[r2SCAN+SOC] La2Ir (P-3m1): electronic density of states near the Fermi level (within about 0.2 eV) = 0.731 states/eV per atom, ⟨vF⟩ = 4.029 10⁵ m/s
[DFT-r2SCAN] Sr2PtI (P21/m): minimum interatomic distance = 2.956 Å